First-principles data

The band of the C-H stretch of CH bonded to two C and Ta (one mode per cell) at the reacting site after the step RuCp2 → Ru(C5H5)* + C5H5* on clean Ta(110) surface (in-plane cell area of 1.2 nm²) was studied in rev-vdW-DF2 (remark: the product may have lower forms), where its mean length of the bonds involved in the stretch equals 1.090 Å.